Calculated properties

Ru3PtNi3Ge4 (space group #156), neutral Pt-on-Ni antisite defect (Pt_{Ni}) (site 2 of 3), 33-atom cell, from the pure elements | LDA (remark: doubtful: it includes the strain energy of another functional's geometry) | formation energy: 0.27 eV
Al6AsSb5 (space group #8), neutral As-on-Al antisite defect (As_{Al}) (site 5 of 6), 48-atom cell, from the pure elements | GGA-PBEsol (remark: doubtful: it relaxed to a cell whose proportions differ from the given one's by over 8%) | formation energy: 1.43 eV
Pt4Pd5Ge4 (space group #2), neutral Ge-site vacancy (V_{Ge}), 26-atom cell, from the pure elements | HSE (remark: doubtful: it includes the strain energy of another functional's geometry) | formation energy: 2.40 eV
TaTi5C4Si2 (space group #164), neutral Si-site vacancy (V_{Si}), 48-atom cell, from the pure elements | HSE (remark: doubtful: it includes the strain energy of another functional's geometry) | formation energy: 2.25 eV
Zr3TiO (space group #221), neutral Ti-site vacancy (V_{Ti}), 35-atom cell, from the pure elements | LDA (remark: doubtful: it includes the strain energy of another functional's geometry) | formation energy: 2.58 eV
Ca2CrPO7 (space group #8), neutral F at an interstitial site (F_{i}), 33-atom cell, from the pure elements | HSE (remark: doubtful: it includes the strain energy of another functional's geometry) | formation energy: -1.17 eV
Mg2Sc3Pd3 (space group P63/mcm), neutral Pd-on-Sc antisite, 32-atom cell, from the pure elements | HSE (remark: doubtful: it includes the strain energy of another functional's geometry) | formation energy: 0.11 eV
Nb2Cr (space group #139), neutral H at an interstitial site (H_{i}), 27-atom cell, Cr-rich | HSE (remark: doubtful: it includes the strain energy of another functional's geometry) | formation energy: -0.52 eV